Calculated properties

a freestanding ZrO2 membrane with (210) faces and 5 cation layers, derived from the antipolar orthorhombic Pbca polymorph (Miller indices referred to a 10.1 × 5.3 × 5.1 Å cell, clean surface) was studied in r2SCAN+rVV10 (remark: not checked against measurements), where its longitudinal surface stress along the 5.08 Å edge of the surface cell (negative if compressive) equals -1.69 N/m, its tension-positive surface stress at right angles to the cell's 5.08 Å side equals 3.53 N/m and its surface shear stress magnitude along the 5.08 Å cell vector equals 0.00 N/m.